First-principles data

## Ca-Ti co-doped wurtzite GaN with 25% Ca and 25% Ti on the cation sites, zero external stress, random alloy modelled by one Ga24Ca12Ti12N48 SQS, no domain walls
HSE results
remark: not checked against measurements
C11: 234 GPa
C12: 123 GPa
C13: 109 GPa
C33: 199 GPa
C44: 67 GPa

## MoSi2 (I4/mmm, no. 139), Au impurity, rich conditions defined by equilibrium with the elemental solids or by vacancy formation energies falling to zero, other intermetallic or compound phases disregarded
r²SCAN results
remark: this method missed its lab check; may not be converged with the cell's size; this route is in doubt
Q (V_Mo mechanism, equilibrium, Mo-rich, from the most stable site): 11.91 eV
activation energy for Si-vacancy-mediated diffusion at equilibrium under Mo-rich conditions, referenced to the most stable site: 2.66 eV
activation energy for Mo-vacancy-mediated diffusion at equilibrium under Si-rich conditions, referenced to the most stable site: 8.39 eV
Q (V_Si mechanism, equilibrium, Si-rich, from the most stable site): 3.36 eV

## Mn at the Σ5 [001] symmetric tilt grain boundary with (210) boundary plane in fcc Cu, dopant on Cu site, 3.5 dopant atoms/nm²
LDA results
magnetic moment of the Mn solute: 3.70 Bohr magnetons

## Ruddlesden-Popper Sr2TiO4 with 1 K for Sr and 1 Ta for Ti in 4 formula units, lowest arrangement found, stress-free, space group Pmm2, the ideal Ruddlesden-Popper cell's axes a ≤ b
LDA results
remark: not checked against measurements
unit-cell edge length a: 3.865 Å
unit-cell dimension b: 3.865 Å
unit cell parameter c: 12.457 Å
V per formula unit: 93.05 Å3
average bond angle at anions shared by neighboring octahedra: 177.1 deg
greatest deviation of any interaxial angle from 90°: 0.1 deg

## Hf0.5Zr0.5O2:In (Pca2₁, 12.5% cation-site substitution, 3.12% of O sites vacant for charge balance), mechanically free, single Hf14Zr14In4O62 SQS, monodomain, long axis as 1, polarization as 3, sign of P taken from the fluorite reference
LDA results
remark: not checked against measurements; the polar phase is strongly distorted
C44: 64 GPa
C55: 55 GPa
C66: 91 GPa

## CH3 adsorbed on the (111) facet of NiSi2 with Si as the terminating layer
optB88-vdW//rev-vdW-DF2 results
remark: the same calculation in rev-vdW-DF2 missed its lab check on binding energies
ΔG_ads (harmonic approximation, 200 °C, 10 Pa): -1.43 eV
ΔG_ads (harmonic approximation, 300 °C, 10 Pa): -1.19 eV
ΔG_ads (harmonic approximation, 400 °C, 10 Pa): -0.96 eV

## acid dissociation equilibrium [Mo(H2O)6]³⁺ ⇌ [Mo(OH)(H2O)5]²⁺ + H⁺ in water
r2SCAN-D4/SMD//B3LYP-D4 with 12 explicit outer waters results
remark: the same calculation in ωB97M-V/SMD missed its lab check; the method's mean absolute error on like measurements is 2.6 log units
dissociation constant (pKa, 25 °C): -2.0

## Si-I, Al substitutional, charge -1, Td symmetry, atom: the defect's Al, with 4 Si as neighbours
r²SCAN results
largest eigenvalue of the on-site force-constant matrix (all other atoms held fixed): 11.8 eV/Å²
second-largest eigenvalue of the single-atom Hessian (all other atoms frozen): 11.8 eV/Å²
minimum principal value of the onsite force-constant tensor Φii (all other atoms clamped): 11.5 eV/Å²

## gas-phase negative ion formation via e⁻ + ScHCl2 → ScHCl + Cl⁻
r2SCAN-D4//ωB97X-D3(BJ) results
remark: not checked against measurements
thermodynamic threshold energy at 0 K: 1.70 eV

## the gas-phase dissociation Ti(NH2)2(NMe2)2 → Ti(NH2)(NMe2)2 + NH2
ωB97M-V//ωB97X-D3(BJ) results
remark: not checked against measurements
BDE(0 K): 3.66 eV

## gas-phase EI fragmentation AsH(CF3) + e⁻ → [As(CF3)]⁺ (rearrangement ion) + H + 2e⁻
PBE0-D3(BJ)//ωB97X-D3(BJ) results
remark: not checked against measurements
thermodynamic threshold energy at 0 K: 11.50 eV

## clean W(110), reaction Hf(NEtMe)4 → Hf(NEtMe)3* + NEtMe* (Hf(NEtMe)4 = tetrakis(ethylmethylamido)hafnium) at a full inhibitor layer of trimethoxy(propyl)silane (bound by Si(nPr)(OMe)3 → SiC5H13O2* + CH2O* + ½ H2; 2.0 per nm²), A = 1.48 nm², P = 10 Pa
transition-state theory on rev-vdW-DF2//r2SCAN+rVV10 results
remark: not checked against measurements; from a constrained structure, not a true saddle; the inhibitors move aside, over an unknown barrier; with estimated vibrations
log10 of the rate constant from the adsorbed state in s⁻¹ at 250 °C: -30.4

## gas-phase reaction ReCl2 → ReCl + Cl
CCSD(T)//PBE0-D3(BJ) results
remark: a ground state's spin is unsure
BDE_298: 448.2 kJ mol⁻¹

## substitutional N at the O site in a-InGaZnO with In:Ga:Zn = 3:2:1, in place of an O atom that had three In nearest neighbors at 2.08, 2.13 and 2.27 Å
HSE06 (relaxed in HSE06) results
remark: a learned potential made the glass; not checked against measurements, and a related check on crystals missed; one site in one model
correlation energy U: -0.46 eV

## surface reaction cyclo[C(CHCH3)CHCHCHCH]* → cyclo[C(CHCH2)CHCHCHCH]* + H* on a CsCl-type RuSi(110) surface terminated by both Ru and Si
RPBE//rev-vdW-DF2 results
remark: not checked against measurements
ΔE of reaction with adsorbates at infinite separation: 0.44 eV

## Ca-Zr co-doped wurtzite AlN with 16.7% Ca and 16.7% Zr on the cation sites, (0001) epitaxial film, +3% biaxial strain, alloy modeled by one Al32Ca8Zr8N48 SQS
r2SCAN+rVV10 results
mean Born effective charge of aluminum at right angles to the c axis: 2.66 e
Z*33(Al), mean, with axis 3 along c: 2.79 e
mean Born effective charge of calcium at right angles to the c axis: 2.12 e
Z*33(Ca), mean, with axis 3 along c: 2.26 e
mean Born effective charge of zirconium at right angles to the c axis: 3.76 e
Z*33(Zr), mean, with axis 3 along c: 4.22 e